Simulation summary

1. Os3Mg2Si (P63/mmc): r²SCAN ρ_calc 11.56 g/cm³, crystal binding energy relative to isolated atoms 5.45 eV/atom, density of states at the Fermi level 0.537 per eV per atom
2. Pb3P4O13 (P-1): r²SCAN ρ_calc 5.70 g/cm³, formation energy with respect to competing phases 0 meV per atom, crystal binding energy relative to isolated atoms 5.11 eV/atom
3. SrZrAs (I4/mmm): r2SCAN+rVV10 ρ_calc 5.46 g/cm³, formation energy with respect to competing phases 159 meV per atom, crystal binding energy relative to isolated atoms 4.64 eV/atom, density of states at the Fermi level 0.76 per eV per atom
4. La5Ru3Al2 (I213): r²SCAN ρ_calc 7.09 g/cm³, formation energy with respect to competing phases -37 meV per atom, crystal binding energy relative to isolated atoms 5.05 eV/atom, density of states at the Fermi level 0.64 per eV per atom
5. stannite CZGS (I-42m): r²SCAN ρ_calc 4.40 g/cm³, formation energy with respect to competing phases -1 meV per atom, crystal binding energy relative to isolated atoms 3.67 eV/atom [experiment: density 4.354 g/cm³ (stannite, 300 K, X-ray)]
6. cesium uranyl tetrachloride (C2/m): r²SCAN ρ_calc 4.21 g/cm³, formation energy with respect to competing phases -96 meV per atom, crystal binding energy relative to isolated atoms 4.52 eV/atom
7. LuBaNaF6 (P312): r²SCAN ρ_calc 4.62 g/cm³, crystal binding energy relative to isolated atoms 5.37 eV/atom
8. K4RbBH4 (I-4m2): GGA-PBEsol ρ_calc 1.15 g/cm³, density of states at the Fermi level 0.34 per eV per atom
9. rubidium orthoarsenate (Pnma): r2SCAN+rVV10 ρ_calc 4.12 g/cm³, formation energy with respect to competing phases -187 meV per atom, crystal binding energy relative to isolated atoms 4.03 eV/atom
10. ordered Zr0.25Ti0.75H (Cmmm): r²SCAN ρ_calc 4.62 g/cm³, crystal binding energy relative to isolated atoms 4.05 eV/atom, density of states at the Fermi level 0.399 per eV per atom
11. CuLaO3 (Pm-3m): r²SCAN ρ_calc 7.34 g/cm³, crystal binding energy relative to isolated atoms 5.52 eV/atom
12. ZnNi (I41/amd): r²SCAN ρ_calc 8.84 g/cm³, formation energy with respect to competing phases 95 meV per atom, crystal binding energy relative to isolated atoms 3.22 eV/atom, density of states at the Fermi level 0.51 per eV per atom
13. MgKBr3 (P63/mmc): r2SCAN+rVV10 ρ_calc 3.39 g/cm³, formation energy with respect to competing phases 40 meV per atom, crystal binding energy relative to isolated atoms 3.24 eV/atom
14. ordered SnTe0.5Se0.5 (R3m): r2SCAN+rVV10 ρ_calc 6.24 g/cm³, formation energy with respect to competing phases 24 meV per atom, crystal binding energy relative to isolated atoms 3.36 eV/atom
15. Zn3CdPdPr (R3m): r²SCAN ρ_calc 8.45 g/cm³, density of states at the Fermi level 0.51 per eV per atom
16. RbK2CoF6 (R-3m): r2SCAN+U ρ_calc 2.98 g/cm³, formation energy with respect to competing phases 40 meV per atom